Formula	System	Theory	Remark	(+2/+1) charge transition level above the VBM of Si0.75Ge0.25 [eV]	(+2/+1) charge transition level below the CBM of Si0.75Ge0.25 [eV]	+2/+1 trap level above the valence band edge of amorphous SiO2 [eV]	E_C − E_t (+2/+1, a-SiO2) [eV]
a Si vacancy near the interface of nitrided SiO2 on Si0.75Ge0.25(110) strained to Si	2.7 Å into the Si0.75Ge0.25 from interface 1, at a site bonded to 2 Ge + 2 Si	HSE	one site in one model; one charge is only metastable; a nearby site is lower; a lower state of another sort isn't counted; includes a wider rearrangement of the stack; its rebonding leaves an atom further out short of a bond; not converged with the cell's size; this method missed its lab check	-0.28	1.17	3.49	3.98